Computed values

amorphous In-Ga oxide (In:Ga = 2:1), O atom (bonded to 2 In and 1 Ga at 1.87 to 2.14 Å) (the higher in coupling of 2 such), defect-free, quenched sample 8 by LAK on r2SCAN geometries (remark: such values missed their lab check; a learned potential made the glass) → ¹⁷O quadrupolar coupling constant C_Q 3.65 MHz
amorphous In-Ga-O with In:Ga = 1:5, O atom (bonded to 3 Ga; 2.72 Å from the defect) at interstitial H (charge -1; as H on metal; nearest metals Ga at 1.5 Å, Ga at 2.2 Å, Ga at 2.6 Å, Ga at 3.2 Å and Ga at 3.3 Å) by LAK on r2SCAN geometries (remark: such values missed their lab check; a learned potential made the glass; usually not the lowest form at this charge) → ¹⁷O quadrupolar coupling constant C_Q 4.49 MHz
amorphous In-Ga-O with In:Ga = 1:2, O atom (bonded to 2 In and 1 Ga at 1.91 to 2.15 Å) (the higher in coupling of 2 such), defect-free, quenched sample 3 by LAK on r2SCAN geometries (remark: such values missed their lab check; a learned potential made the glass) → ¹⁷O quadrupolar coupling constant C_Q 4.42 MHz
amorphous indium gallium zinc oxide with an atomic ratio of In:Ga:Zn = 10:1:1, O atom (bonded to 3 In and 1 Ga; 3.93 Å from the defect) at an O vacancy with one H 2.6 Å away (charge -1; as H on metal; the missing O was bonded to 3 In; the metals nearest to the vacant site are In at 1.9 Å, In at 2.2 Å, In at 2.3 Å, In at 2.9 Å and Zn at 3.2 Å) by LAK on r2SCAN geometries (remark: such values missed their lab check; a learned potential made the glass; it may ionize in a larger cell; metals trap two of the electrons, and in HSE06 such forms are almost never as stable as charge +1) → ¹⁷O quadrupolar coupling constant C_Q 1.62 MHz
amorphous indium gallium zinc oxide with an atomic ratio of In:Ga:Zn = 3:2:1, O atom (bonded to 2 In and 1 Ga; 2.78 Å from the defect) at interstitial H (charge +1; as a hydroxyl; nearest metals Zn at 2.4 Å, In at 2.5 Å, Zn at 2.5 Å, Ga at 2.6 Å and Zn at 2.7 Å) by HSE06 on r2SCAN geometries (remark: such values missed their lab check; a learned potential made the glass) → ¹⁷O quadrupolar coupling constant C_Q 5.42 MHz
amorphous Ga-Zn-O with Ga:Zn = 1:5, O atom (neighbours Ga at 1.80 Å (which has 3 O), Ga at 1.86 Å (4 O), Zn at 1.99 Å (4 O); 2.76 Å from the defect) at an O vacancy (charge +2; the missing O was bonded to 2 Ga and 1 Zn; nearest metals Ga at 2.1 Å, Zn at 2.6 Å, Zn at 3.0 Å, Ga at 3.3 Å and Zn at 3.4 Å) by r2SCAN (remark: such values missed their lab check; a learned potential made the glass) → ¹⁷O quadrupolar coupling constant C_Q 5.29 MHz, asymmetry parameter η of the electric field gradient tensor 0.52
amorphous Ga-Zn-O with Ga:Zn = 1:2, O atom (bonded to 1 Ga and 2 Zn; to 2 Ga and 2 Zn without the defect; 3.40 Å from the defect) at an O vacancy (charge 0; the missing O was bonded to 2 Ga and 1 Zn; nearest metals Zn at 1.5 Å, Ga at 1.9 Å, Ga at 2.4 Å, Zn at 3.2 Å and Zn at 3.4 Å) by LAK on r2SCAN geometries (remark: such values missed their lab check; a learned potential made the glass) → ¹⁷O quadrupolar coupling constant C_Q 3.24 MHz
amorphous Ga-Zn-O with Ga:Zn = 2:1, O atom (bonded to 3 Ga; 2.72 Å from the defect) at interstitial H (charge -1; as H on metal; nearest metals Ga at 1.6 Å, Zn at 1.8 Å, Zn at 3.0 Å, Ga at 3.4 Å and Ga at 3.4 Å) by r2SCAN (remark: such values missed their lab check; a learned potential made the glass; usually not the lowest form at this charge) → ¹⁷O quadrupolar coupling constant C_Q 5.78 MHz, asymmetry parameter η of the electric field gradient tensor 0.44